Calculations on trigonal RuNiAl (P3m1) (in the CoNiAl lattice) with LDA yield a density of electronic states g(E) within roughly 0.2 eV on either side of the Fermi level of 0.941 states/eV per atom.
With rVV10, we obtain for cubic ordered Mg<sub>0.5</sub>Zn<sub>0.5</sub>Pt<sub>3</sub> (Fm-3m) a density of electronic states g(E) within roughly 0.2 eV on either side of the Fermi level of 0.969 states/eV per atom.
Calculations on tetragonal Nb<sub>2</sub>Mo<sub>5</sub> (I4/mmm) with HSE06 yield a density of electronic states g(E) within roughly 0.2 eV on either side of the Fermi level of 0.395 states/eV per atom.
Calculations on cubic MnRh<sub>2</sub>Ga (Fm-3m) with OFR2 yield a density of electronic states g(E) within roughly 0.2 eV on either side of the Fermi level of 0.629 states/eV per atom, a mean magnitude of the group velocity on the Fermi surface of 2.350 10⁵ m/s, a spin polarisation of the electronic states near the Fermi level of 81.79 % and a maximum atom-resolved spin moment of 3.496 Bohr magnetons.